Formula, Space group, Functional, Heat of formation [eV per atom]
Ta12C7N, R3, r2SCAN, -0.7
La3Sc5O12, #230, HSE06, -3.6